Computed values

r2SCAN run on WTaN₂ [Pmc2₁], keeping the TaNbN₂ lattice finished: calculated band gap = 0.00 eV
r2SCAN+D3(BJ)-ATM run on TaScN₂O [Pmc2₁], keeping the YTaN₂O lattice finished: calculated band gap = 1.57 eV
r2SCAN run on ZnCd₂Se₃ [Cc] finished: mass density = 5.479 g/cc, mean nearest-neighbour distance = 2.522 angstrom, length of lattice vector a = 7.306 angstrom, unit cell dimension b = 12.71 angstrom, unit cell dimension c = 7.283 angstrom, lattice angle β of the conventional cell = 109.1 degrees
SevenNet-0 (machine-learned potential) run on CuCd2InSe4 [Cm], -1% biaxial strain in the (010) plane (remark: without LO-TO splitting) finished: highest-frequency Γ mode without LO–TO splitting = 185 1/cm
r2SCAN run on hexagonal ZrO [P-62m] finished: E_f = -2.91 eV atom⁻¹
r2SCAN run on Ni₂La [Fd3̄m], keeping the LaRh₂ lattice finished: net magnetic moment μ = 0.00 Bohr magnetons per atom
r2SCAN run on CoV₂C [R3m], keeping the V₂IrC lattice (remark: doubtful; without LO-TO splitting) finished: highest-frequency Γ mode without LO–TO splitting = 696 1/cm
r2SCAN run on Al₃Ga₂O₈ [C2/m], (010) biaxial strain, ε = +1% finished: density of states within about 0.4 eV of the Fermi energy = 0.397 states/eV per atom, strain energy per atom = 2.301 meV/atom, direction-averaged in-plane stress σip (positive for tension) = 3.620 GPa
PBEsol run on LaSeO₃F [P1̄], -1.5% [001] uniaxial strain finished: lowest ω_opt(Γ) (< 0 if imaginary) = 30.75 1/cm, average ε∞ = 3.012, mean long-wavelength refractive index = 1.736
r2SCAN+rVV10 run on SnPdCu₂ [P4/mmm] finished: density of states within about 0.4 eV of the Fermi energy = 0.359 states/eV per atom
LAK run on Nb3Mo2WB6 [C2] finished: density of states within about 0.4 eV of the Fermi energy = 0.342 states/eV per atom
PBEsol run on GaCsSe₂ [C2/c], under 0.5 GPa finished: lowest ω_opt(Γ) (< 0 if imaginary) = 27.94 1/cm, average ε∞ = 4.756, mean long-wavelength refractive index = 2.181
r2SCAN+D3(BJ)-ATM run on Ti₂CGe MAX phase [P6₃/mmc] finished: density of states within about 0.2 eV of the Fermi energy = 0.380 states/eV per atom
r2SCAN+D3(BJ)-ATM run on SnTiO₄ [I4̄m2] finished: static dielectric constant ε0 = 47.2
r2SCAN run on copper thiophosphate [I4̄2m] finished: E_f = -0.39 eV atom⁻¹
mBEEF run on W₃NbSe₇Te [P3m1] (remark: doubtful: it includes the strain energy of another functional's geometry) finished: E_f = -0.48 eV atom⁻¹
PBEsol+D3(BJ) run on InLiAs [P3̄m1] finished: volume = 21.6 Å3/atom
EAM (force field) run on AlNiPtMg [F4̄3m] finished: volume = 16.2 Å3/atom
r2SCAN run on SnCu₆Sb [Fm3̄m] finished: volume = 14.2 Å3/atom
HSE06 run on ScZrY₂P₂ [Immm], (001) biaxial strain, ε = +0.8% finished: lowest ω_opt(Γ) (< 0 if imaginary) = 126.2 1/cm
PBEsol run on MgBe2Sb2 [P-3m1] finished: E_f = 0.03 eV atom⁻¹
r2SCAN run on Ti3NiPd2Ge3 [Amm2] finished: lowest ω_opt(Γ) (< 0 if imaginary) = 85.19 1/cm
PBEsol on HSE06 bands+SOC run on GeSi₃ [P6̄m2], (0001) biaxial strain, ε = -1% (remark: doubtful) finished: hole mobility μh at 300 K (averaged over directions) = 3595 cm2/V·s, average hole mobility in the strained plane at 300 K = 4660 cm2/V·s
SevenNet-l3i5 (machine-learned potential) run on CdZn4Te5 [R3m] finished: volume = 30.9 Å3/atom